RS-DDH predicts that K2CdThTe2S2 in P2/m has a calculated band gap of 2.1 eV.